Calculated properties

- diffusion of the interstitial C along the coincidence interface of Al-terminated θ-CuAl2(001) with TiN(001), matched at 1:4 surface cells, rotated by 0°, TiN strained by 0.3% and 0.3%: RPBE (remark: the same calculation in r2SCAN missed its lab check; an idealized interface) E_segr vs the same defect in bulk CuAl2 (<0 = bound) 0.14 eV